Computed values

According to PBEsol on HSE06 geometries, an O vacancy with added S (charge +4; 1.3 Å into the amorphous In3GaZn2O8 from the interface; nearest its centre are S at 0.0 Å, O at 1.6 Å and O at 1.7 Å) in a stack of a-Al2O3/a-In3GaZn2O8 stack (remark: atoms' shifts narrowly missed their lab check; one small model of the interface; includes a wider rearrangement of the stack; atoms move off their sites; the passivant doesn't stay bonded at the defect) has a defect-induced Al 2p core-level binding-energy shift without final-state effects, for an individual atom 3.0 Å from the defect centre of 0.91 eV, a change in O 1s binding energy on introducing the defect (initial-state model, single atom, lower in value of 2 kinds of site 3.1 Å from the defect centre) of 0.75 eV, an initial-state O 1s core-level shift (CLS) in binding energy due to the defect for a single atom at 3.1 Å from its centre (higher in value of 2 inequivalent sites there) of 0.91 eV, a defect-induced O 1s core-level binding-energy shift without final-state effects, for an individual atom 3.3 Å from the defect centre of 0.88 eV, a defect-induced Ga 2p core-level binding-energy shift without final-state effects, for an individual atom 3.3 Å from the defect centre of 0.77 eV and a defect-induced Al 2p core-level binding-energy shift without final-state effects, for an individual atom 3.4 Å from the defect centre of 0.74 eV.

According to PBE0-D3(BJ) on r2SCAN+rVV10 geometries, the reaction Si-O + H2 → Si-H + H-O of one molecule with one Si-O bond in amorphous-phase Si4O5N2 (for the bond with the lowest-energy transition state found) (remark: barely checked against measurements; a learned potential made the glass; probably about 0.2 eV too low, to judge by coupled cluster on molecules) has a reaction barrier measured from the molecule's most stable state beside the bond of 0.81 eV.

At the G0W0@ωB97X-D3(BJ)//ωB97X-D3(BJ) level, gaseous Ti(NH2)3 (name: triamidotitanium) (remark: not checked against measurements) shows a vertical ionization energy from occupied level 7 (counted from the HOMO, degenerate levels as one) of 25.5 eV.

At the RPBE//r2SCAN+rVV10 level, the etch step (*N)2(*NH)SiF + CF4(g) → (*N)2SiF2 + *NH(CF3) (CF4 breaking the Si-N back bond (to *NH)) on (0001) surface of β-Si3N4 terminated by F (6.0 nm⁻²) and NH (6.0 nm⁻²) (A_cell = 1.50 nm²) (remark: r2SCAN+rVV10 missed its lab check on barriers; a structure isn't fully relaxed) shows a barrier height ΔE‡ above the adsorbed pre-reaction complex of 4.80 eV, a TS energy relative to isolated reactants of 4.99 eV, an E_a,rev (from an intermediate) of 1.09 eV and an E_a,overall (largest value of later-state energy minus earlier-state energy) of 4.99 eV.

According to DFT (r2SCAN), cubic SrTiO3 (Pm-3m) with W on 12.5% of the Ti sites (2.1×10²¹ cm⁻³) (periodic array of neutral dopants, at the undoped r2SCAN lattice, no spin-orbit coupling) (remark: the same calculation in HSE06 missed its lab check) has an optical effective mass for the same electron doping modeled by a rigid Fermi-level shift in the undoped host of 0.860 m0 and an unscreened intraband plasma energy ħω_p of the dopant-free host with the Fermi level rigidly shifted to the same electron density of 2.59 eV.

At the B2GP-PLYP-D3(BJ)//ωB97X-D3(BJ) level, the gas-phase dissociation InCl2(hmds) → InCl2 + hmds (hmds: bis(trimethylsilyl)amido) (remark: not checked against measurements) shows a dissociation energy at 0 K of 3.49 eV.

According to LAK on r2SCAN geometries, an O atom (bonded to 2 In, 1 Ga and 1 Zn; 2.67 Å from the defect) at an O vacancy holding one H (charge -1; as H on metal; the missing O was bonded to 2 In, 1 Ga and 1 Zn; nearest metals Ga at 2.1 Å, In at 2.2 Å, Zn at 2.2 Å, In at 2.4 Å and Zn at 3.2 Å) in amorphous multicomponent oxide with In, Ga and Zn cations in a mole ratio of 1:3:2 (remark: such values missed their lab check; a learned potential made the glass; it may ionize in a larger cell; metals trap two of the electrons, and in HSE06 such forms are almost never as stable as charge +1) has a C_Q (e²qQ/h) of ¹⁷O of 2.51 MHz.

According to hybrid DFT (HSE06), the N-Zn pair (NO–ZnAl) in alpha-Al2O3 [R-3c] (charge +1, spin 1/2, about C1 symmetry, nucleus: N with 1 O at 1.42 Å, 2 Al at 1.94 to 2.03 Å and 1 Zn at 2.22 Å, part of the defect and with the most spin) (remark: this charge is never the stable one) has a p-orbital spin population in the atom's PAW sphere of 0.497 electrons.

According to hybrid DFT (HSE06), the O-Ti pair (OC–TiSi) in 4H-SiC [P63mc] (4H polytype, charge -1, spin 1/2, on the hexagonal site of C and the quasi-cubic site of Si, about Cs symmetry, nucleus: Si with 4 C at 1.84 to 1.89 Å, 3.32 Å from the atom with the most spin, mean of 2 alike) (remark: the isotropic part lacks core polarization) has a ²⁹Si isotropic hyperfine coupling constant of -17.2 MHz and an axial spin-dipolar term b of the ²⁹Si A-tensor (A∥ = a_iso + 2b) of -1.35 MHz.

At the HSE06 ΔSCF on r2SCAN geometries level, an In atom (with a share of the trapped electrons; neighbours O at 2.10, 2.16, 2.21, 2.32 and 2.43 Å; nearest metal In at 2.93 Å; 2.58 Å from the defect) at interstitial H (charge -1; as a hydroxyl; nearest metals Ga at 2.5 Å, In at 2.6 Å, In at 2.6 Å, Ga at 2.6 Å and In at 3.1 Å) in amorphous In-Ga-Zn oxide (In:Ga:Zn = 3:1:1) (remark: not checked against measurements; a learned potential made the glass; metals trap two of the electrons, and in HSE06 such forms are almost never as stable as charge +1; without the cell's charged background, about 0.2 eV higher per unit of positive charge) shows a XPS chemical shift ΔE_b of the In 3d level relative to its mean in the defect-free film of -0.02 eV.

At the r2SCAN ΔSCF on r2SCAN+rVV10 geometries level, an N atom (in C8H25HfN4; bonded to H, 2 C and Hf) of reacted Hf(NMe2)4 (split into C6H18HfN3 (on O) and C2H7N (with H from the slab, with no bond to the surface)) on AlN(10-10), with one OH on each top Al and one H on each top N (coverage 1.08 per nm²) (remark: not checked against measurements; the surface is metastable, as it has a lower form; other products may be lower) shows a N 1s binding energy shift relative to N bonded to 2 C and one Hf in gas-phase TDMAH of 1.23 eV, a N 1s BE shift due to initial-state effects, relative to N with bonds to 2 C and Hf in Hf(NMe2)4 vapor of 1.53 eV and a core-hole screening contribution to the N 1s core-level shift with respect to N bound to 2 C and Hf in gas-phase TDMAH of -0.30 eV.

According to B2GP-PLYP-D3(BJ)//ωB97X-D3(BJ), gaseous MgCp(SiH3) (name: (cyclopentadienyl)(silyl)magnesium) (remark: not checked against measurements) has a vertical ionization energy of 8.84 eV, an adiabatic ionisation energy of 8.09 eV, an adiabatic electron affinity (EA_a) of 0.12 eV and an anion vertical detachment energy of 0.72 eV.

At the r2SCAN on r2SCAN+rVV10 geometries level, a surface Ta atom (bonded to H and 5 N; 0.6 Å below the adsorbate-free surface's top heavy atom; one of 3 alike) beside intact adsorbed Si2H6 on clean cubic TaN(100) in a distorted geometry (θ = 0.65 nm⁻²) (remark: the thin slab distorts; the surface is metastable, as it has a lower form; at best metastable, as a reacted form is lower) shows an atoms-in-molecules (AIM) charge on Ta in the ground state of 1.80 e, a final-state Bader charge of Ta, including the core-hole charge of 1.30 e and a range of initial-state Ta 4f7/2 core-level shifts among like atoms (max − min) of 0.08 eV.

According to optB88-vdW//rev-vdW-DF2, the reaction Ir(C2H4)2(Cp)* → Ir(C2H4)(Cp)* + C2H4* on Ir(211) precovered with 4.4 CO per nm² (slab cell with a surface area of 1.82 nm²) (remark: the same calculation in rev-vdW-DF2 missed its lab check on clean surfaces' barriers; the barrier may be far too high, as the path may not begin at the reactant's lowest pose; any barrier to entering the layer is left out) has a transition-state energy relative to the gas-phase reactant of -2.63 eV.

According to r2SCAN+rVV10, the reaction In-O-H* + Sn(NMe2)4 → In-O-Sn(NMe2)3* + HNMe2 (next cycle's ligand exchange; following O-H* + InMe3 → O-InMe2* + CH4 and then O-InMe2* + H2O → O-InMe(OH)* + CH4 and then O-InMe(OH)* + H2O → O-In(OH)2* + CH4; the grafted In is bonded to one O and one OH of the surface) on (101) surface of α-cristobalite SiO2 with 4.9 Q³ silanols per nm² (A_cell = 1.63 nm²) (remark: this method missed its lab check on barriers; a barrierless path may exist; a higher saddle may lie on the way; a lower path may exist; the starting surface has a lower form) has an intrinsic activation energy (adsorbed state to transition state) of 0.61 eV, a TS energy relative to isolated reactants of -1.68 eV, a transition-state energy relative to the adsorbed products of 0.64 eV and an overall activation energy (maximum energy increase from any state to any later state, including desorption) of 0.79 eV.

At the r2SCAN ΔSCF on r2SCAN+rVV10 geometries level, an O atom (in a molecule with no bond to the surface; bonded to H and C; accepting an H bond from O, donating an H bond to O) of intact adsorbed MeOH on TiN(111) with a complete O monolayer at the would-be N positions and 1/3 ML of H bound to O (θ = 1.08 nm⁻²) (remark: its lab check passed, but had no case like this; an idealized termination; the hole is probably overscreened in this small cell) shows an E_B(O 1s) (E_F = 0, calibrated to one experimental line) of 533.58 eV.

According to binary-encounter-Bethe (BEB) theory on G0W0 levels//ωB97X-D3(BJ), gaseous SnHBr2 (name: dibromohydridotin) (remark: not checked against measurements) has an electron-impact TICS at 10 eV of 0.121 Å², an electron-impact TICS at 12 eV of 0.939 Å², an electron-impact TICS at 15 eV of 3.46 Å², an electron-impact TICS at 20 eV of 7.02 Å², an electron-impact TICS at 30 eV of 11.1 Å² and an electron-impact TICS at 50 eV of 13.4 Å².

According to DFT (r2SCAN), Ag migration by the vacancy mechanism in rock-salt ZrN [Fm-3m] (path: the lowest for long-range travel, on Zr's site, paired with a vacancy of Zr) (remark: a rival form or path lies close; not checked against measurements) has a lowest principal value of the migration dipole tensor, P_saddle − ⟨P_ground⟩ with the ground state averaged over its orientations (positive when it dilates the lattice) of 1.1 eV, a middle eigenvalue of ΔP = P_saddle − ⟨P_ground state⟩, with ⟨ ⟩ the average over orientations (positive for lattice expansion) of 10.4 eV and a highest principal value of the activation elastic dipole tensor (saddle point minus orientation-averaged ground state, positive for expansion) of 21.9 eV.

According to LAK on r2SCAN geometries, an O atom (bonded to 1 Ga and 3 Zn; to 3 Zn without the defect; 2.62 Å from the defect) at interstitial H (charge -1; as a hydroxyl; nearest metals Zn at 2.5 Å, Ga at 2.5 Å, Zn at 2.5 Å, Ga at 2.7 Å and Zn at 3.0 Å) in amorphous multicomponent oxide with In, Ga and Zn cations in a mole ratio of 1:3:6 (remark: such values missed their lab check; a learned potential made the glass; metals trap two of the electrons, and in HSE06 such forms are almost never as stable as charge +1; includes a lasting rearrangement of the glass; the sign means little, as η is near 1) has a C_Q (e²qQ/h) of ¹⁷O of -2.57 MHz.

At the hybrid DFT (HSE06) level, Ba on Hf's site next to Ta on Hf's site in monoclinic HfO2 [P21/c] (in its lowest form at each charge) (remark: not checked against measurements) shows a relaxation volume (charge state -2, electron reservoir at the VBM) of 17.3 Å^3 and a relaxation volume in charge state -2 with the Fermi level at the conduction band minimum of 17.2 Å^3.

According to PBEsol on HSE06 geometries, the B-Mn pair (BGa–MnGa) in hexagonal GaN (charge 0, spin 2, about C1 symmetry, nucleus: Ga with 4 N at 1.93 to 1.99 Å, 3.12 Å from the atom with the most spin) has a ⁶⁹Ga quadrupolar coupling constant C_Q of -7.10 MHz and a net spin within the atom's Voronoi cell of 0.013 electrons.

According to PBEsol on r2SCAN+rVV10 geometries, a free-standing (001) slab of tetragonal (P42/nmc) ZrO2 with 2 cation layers (indexing cell 3.6 Å × 3.6 Å × 5.2 Å, H2O uptake of 2 per 26 Å² per side) (remark: not checked against measurements; it may have no barrier to the lower form; only metastable) has an energy with respect to the bulk monoclinic (P21/c) phase and isolated H2O at 0 K of -16.7 meV per cation.

According to RPBE on r2SCAN geometries, vacancy-mediated Cd diffusion in OsAl [Pm-3m] (substitutional on the Al site, paired with V_Al) (remark: not checked against measurements; an upper bound; activation energies built on it missed their lab check) has a migration barrier in all three dimensions of 3.75 eV and a highest transition-state energy among the impurity hops, referenced to the ground-state impurity–vacancy complex of 3.57 eV.

According to r2SCAN on HSE06 geometries, the vacancy-H pair (V_{Ge}–H_{i}) in diamond-cubic Ge (at the measured lattice, charge 0, spin 1/2, about Cs symmetry, nucleus: Ge with 4 Ge at 2.44 to 2.49 Å, 5.89 Å from the atom with the most spin, mean of 2 alike) (remark: probably depends on the cell's size; sensitive to the k-mesh; rough, as it's sensitive to the k-mesh; the isotropic part lacks core polarization) has an isotropic ⁷³Ge hyperfine constant of -9.60 MHz and a ⁷³Ge axial hyperfine parameter b (defined by A∥ = a + 2b) of -2.12 MHz.

At the DFT-PBEsol level, polar orthorhombic (Pca21) Hf0.5Zr0.5O2 with Gd on 6.25% of the cation sites, Ge on 3.12% of the cation sites and compensating vacancies on 1.56% of the O sites (stress-free, one quasi-random Zr15Hf14Gd2GeO63 cell, single domain, axis 1 the long one and 3 along the polarization as counted from fluorite) (remark: not checked against measurements; functionals disagree widely) shows a piezoelectric tensor component d33 of -1.8 pm/V and an effective piezoelectric coefficient d33,f of a clamped film along c of -3.31 pm/V.

At the DFT (r2SCAN) level, (0001) cleavage through a layer of substitutional Zr on Ru sites in Ru [P63/mmc] (zirconium sheet concentration 3.95/nm², equivalent to 1 in every 4 primitive planar cells, neutral supercell, split at an interlayer distance of 2.13 Å) shows an unrelaxed E_sep (opening δ = 2.2 Å) of 4.963 J/m^2 and a decohesion energy for complete rigid separation of 5.475 J/m^2.

According to HISS, P on Ge's site with added H near the interface of pseudomorphic Si0.5Ge0.5 on Si(001) (z = 3.5 Å into Si0.5Ge0.5, with z = 0 at interface 1) (remark: one site in one model; shallow levels aren't counted; the passivant doesn't stay bonded at the defect) has a stable charge state q at E_F = E_V (Si0.5Ge0.5) of 2 e and a stable charge state at the CBM of Si0.5Ge0.5 of 0.00 e.

At the r2SCAN+rVV10 level, Mg/Ti co-doped rocksalt Al0.75Sc0.25N with 8.33% Mg and 8.33% Ti on the cation sites (zero pressure, one Al28Sc12Ti4Mg4N48 SQS) (remark: not checked against measurements) shows a lattice parameter a of 4.207 angstrom.

At the r2SCAN+rVV10 level, the reaction Se-Se + HCl → Se-Cl + H-Se of one molecule with one Se-Se bond in amorphous-phase GeSe2 (at one 2.35 Å bond picked as typical, with the attacked Se bonded to 1 Se and 1 Ge, and the leaving Se to 1 Se and 1 Ge at an angle of 96° to the bond, in the product) (remark: a learned potential made the glass; the attacked bond doesn't fully break) shows an interatomic distance between the attacked and leaving selenium atoms of 2.78 angstrom, a Se–Cl distance (attacked atom to the molecule's Cl) of 2.34 angstrom, a separation between the incoming molecule's Cl and the transferred H of 5.57 angstrom and a d(Se_leaving–H_transferred) of 1.49 angstrom.

At the B2GP-PLYP-D3(BJ)//ωB97X-D3(BJ) level, the gas-phase dissociative electron attachment e⁻ + Se(OiPr)2 → Se(OiPr) + OiPr⁻ (remark: not checked against measurements) shows a thermochemical onset at 0 K of 0.71 eV.

At the DFT (r2SCAN) level, an O atom (bonded to 4 In; 3.73 Å from the defect) at interstitial H (charge -1; as H on metal; nearest metals In at 1.9 Å, Zn at 2.0 Å, In at 2.2 Å, In at 3.0 Å and In at 3.4 Å) in amorphous indium-zinc oxide (1:1 In:Zn) (remark: such values missed their lab check; a learned potential made the glass; usually not the lowest form at this charge; includes a lasting rearrangement of the glass) shows a C_Q (e²qQ/h) of ¹⁷O of 2.92 MHz and an electric-field-gradient (EFG) asymmetry η of 0.57.

According to PBEsol ΔSCF on HSE06 geometries, a Ga atom (bonded to 2 O at 1.81 to 1.85 Å, 1 N at 2.20 Å and 1 Si at 2.48 Å; 1.3 Å from the defect's centre; 1.4 Å into the amorphous SiO2 from the interface at the N face (000-1) of GaN) at an O vacancy (charge 0; 1.7 Å into the amorphous SiO2 from the interface at the N face (000-1) of GaN) in a stack of SiO2 on the polar faces of GaN (remark: atoms' shifts narrowly missed their lab check; one small model of the interface) has a Ga 2p core-level shift (CLS) referenced to the same atom in the defect-free cell of -0.04 eV, an initial-state term of ΔE_B(Ga 2p) relative to the same atom in the defect-free model of 0.41 eV and a core-hole screening contribution to the Ga 2p shift with respect to the same atom in the absence of the defect of -0.45 eV.